Simulation summary

According to r2SCAN meta-GGA, Sc2O2Se (P63/mmc) has a magnetization M of 0.00 Bohr magnetons per atom.
At the r2SCAN meta-GGA level, Mo4Ta3Ti2 (I4/mmm) shows a magnetization M of 0.00 Bohr magnetons per atom.
According to GGA-PBEsol, Cu10LaBa (Pmmm) has a magnetization M of 0.00 Bohr magnetons per atom.
At the PBE0 level, GaBiTeO6 (P312) shows a magnetization M of 0.00 Bohr magnetons per atom.